Simulation summary

* Mo [Im-3m, No. 229], relaxed [111] tensile loading at a fixed hydrostatic pressure of −2 GPa, stress and strain measured from equilibrium at that pressure: r2SCAN meta-GGA (remark: past the first instability in r2SCAN) ε_trans along [1-10] at ε_axial = +22.5% -5.9 %, ε_trans along [1-10] at ε_axial = +25% -6.5 %, ε_trans along [1-10] at ε_axial = +27.5% -7.2 %
* wurtzite GaN with 16.7% Gd on the cation sublattice, (0001) film, equibiaxial strain -2%, one SQS realization, cell contents Ga₄₀Gd₈N₄₈: r2SCAN+rVV10 (remark: not checked against measurements) a-axis lattice parameter 3.224 angstrom, c-axis lattice parameter 5.349 angstrom
* gas-phase dissociation Zn(OH)(dmap) → Zn(OH) + dmap, dmap: 1-dimethylamino-2-propoxo: PBE0-D3(BJ)//ωB97X-D3(BJ) (remark: not checked against measurements) bond dissociation energy D_0 3.98 eV
* interstitial hydrogen in amorphous indium gallium zinc oxide (In:Ga:Zn = 2:2:1), 168-atom cell, configuration 1: DD-PBE0 (remark: a learned potential made the glass; not checked against measurements) depth of the (+1/-1) level below the conduction band edge with each charge state at its most stable site and only the hydride counted at -1 -0.58 eV, +1/-1 transition level depth below the conduction band edge, from the global-minimum site of each charge state -0.38 eV